Simulation summary

[PET-OMat-S (machine-learned potential)] LaMo₂SiGeC (P4mm): single-crystal elastic constant C44 = 78.03 GPa, Poisson's ratio ν_H in the Hill approximation = 0.257, polycrystalline P-wave velocity = 6.070 km s⁻¹, isotropic aggregate V_S = 3.471 km s⁻¹, Θ_D (elastic) = 448.4 K